PBEsol run on single Pd atom adsorbed on Au(100) (remark: the same calculation in r2SCAN+rVV10 missed its lab check on metal adatoms) finished: energy of adsorption from the free atom (negative for stable adsorption) = -3.792 eV
r2SCAN+rVV10 run on a single Rh adatom on monolayer h-BN (remark: this method missed its lab check on metal adatoms) finished: energy of adsorption from the free atom (negative for stable adsorption) = -1.000 eV
PBEsol run on Au single adatom on graphene, 3% biaxial stretch (remark: the same calculation in r2SCAN+rVV10 missed its lab check on metal adatoms) finished: energy of adsorption from the free atom (negative for stable adsorption) = -0.491 eV
RPBE run on Ti monomer on bare NiAl(110) (remark: the same calculation in r2SCAN+rVV10 missed its lab check on metal adatoms) finished: energy of adsorption from the free atom (negative for stable adsorption) = -3.590 eV
r2SCAN+rVV10 run on single Y atom adsorbed on Pt(100) (remark: this method missed its lab check on metal adatoms) finished: energy of adsorption from the free atom (negative for stable adsorption) = -8.357 eV
PBEsol run on single P atom adsorbed on Mo(211) (remark: not checked against measurements) finished: energy of adsorption from the free atom (negative for stable adsorption) = -6.417 eV
r2SCAN+rVV10 run on single Ge adatom on unpassivated W-terminated WC(0001) (remark: not checked against measurements) finished: energy of adsorption from the free atom (negative for stable adsorption) = -4.714 eV
PBEsol run on isolated Pb atom adsorbed on the basal plane of single-layer 1T-PtSe₂ (remark: the same calculation in r2SCAN+rVV10 missed its lab check on metal adatoms) finished: energy of adsorption from the free atom (negative for stable adsorption) = -1.870 eV
RPBE run on one Al atom adsorbed on the Rh(111) slab with an applied equibiaxial tensile strain of 1.5% (remark: the same calculation in r2SCAN+rVV10 missed its lab check on metal adatoms) finished: energy of adsorption from the free atom (negative for stable adsorption) = -4.041 eV
PBEsol run on isolated Si atom adsorbed on the basal plane of single-layer 1T-PtS₂ (remark: not checked against measurements) finished: energy of adsorption from the free atom (negative for stable adsorption) = -2.607 eV
RPBE run on single In atom adsorbed on Zn(0001) (remark: the same calculation in r2SCAN+rVV10 missed its lab check on metal adatoms) finished: energy of adsorption from the free atom (negative for stable adsorption) = -1.343 eV
RPBE run on a single Cr adatom on bare TiC(100) (remark: the same calculation in r2SCAN+rVV10 missed its lab check on metal adatoms) finished: energy of adsorption from the free atom (negative for stable adsorption) = -1.599 eV